Within r²SCAN molecular dynamics, the recoil ejection of SiH from the surface of H-Si(111) with one Si-H bond on each topmost Si atom (kick 25° from the outward normal at a random open azimuth to the group SiH as a whole, which has 3 Si-Si bonds to the surface and whose Si lies 1.50 Å below the highest atom, 1.15 nm² cell at 0 K) (remark: not checked against measurements) is found to have a residual outward E_trans of escaped SiH (est., E_recoil = 10.03 eV) of 0.26 eV and a residual outward E_trans of escaped SiH (est., E_recoil = 11.07 eV) of 1.47 eV.